Calculated properties

Q: What does PBEsol (partly with r²SCAN force constants) + T-matrix give for interstitial As in 4H-SiC (space group P63mc) (4H polytype, neutral, 1 unpaired electron) (remark: not checked against measurements; leaves out scattering by the defect's spin or reorientation; from a small supercell, whose images affect the defect strongly; rough, as a distortion around the defect is nearly unstable)?
A: The frequency of the lowest phonon-scattering resonance, sharp or broad, determined from scattering phase shifts is 4.2 THz.